{"compound": "amorphous InGaZnO4 (cooled at 270 K/ps)", "system": "O atom (bonded to 2 Ga and 2 Zn; 3.08 Å from the defect) at an O vacancy holding two H (charge +2; as one H on metal and a hydroxyl; the missing O was bonded to 3 Zn; nearest metals Zn at 1.8 Å, Zn at 2.2 Å, Zn at 2.5 Å, Zn at 3.2 Å and In at 3.7 Å)", "method": "LAK on r2SCAN geometries", "remark": "such values missed their lab check; a learned potential made the glass", "¹⁷O C_Q [MHz]": -2.87}